First-principles data

Compound, Symmetry, experiment, Method, C33 [GPa], C44 [GPa], C66 [GPa]
strontianite (SrCO₃), "Pnma, orthorhombic", -, r²SCAN0, 113, 40.1, 29.3
B₆O, "R3̄m, rhombohedral", -, PBE, 458, 178, 230
CsCl-type CsBr, "Pm3̄m, cubic", "C44 = 7.5 GPa (single crystal, 293 K, ultrasonic)", r²SCANh, 30.8, 8.2, 8.2
alpha-As2Te3, C2/m, -, HSEsol, 48.2, 40.8, 13.1
perovskite SmScO₃, -, -, HSE06, 303, 89.0, 110
scheelite-type CaMoO4, I41/a, "C33 = 127 GPa (powellite, single crystal, 298 K), C44 = 36.9 GPa (single crystal, 293 K), C66 = 45 GPa (tetragonal 4/m, single crystal)", RPBE, 89.2, 24.4, 28.6
perovskite SrGeO₃, -, -, LDA, 349, 159, 159
L12 Ni₃Si, -, -, r²SCAN0, 376, 177, 177